{"compound": "BaAl4Sb2O12(110) surface", "space_group": "I4/m, No. 87", "system": "outermost layer a half layer of Ba, subsurface 3 O", "method": "r2SCAN", "surface LUMO depth below the bulk conduction band minimum [eV]": 0.93, "isotropic part of the surface stress tensor (positive for tension) [N/m]": 1.7}
{"compound": "RuP3O9(01-1) surface", "space_group": "P-1, No. 2", "system": "outermost layer O, subsurface P", "method": "r2SCAN", "surface LUMO depth below the bulk conduction band minimum [eV]": 0.67, "isotropic part of the surface stress tensor (positive for tension) [N/m]": 0.5}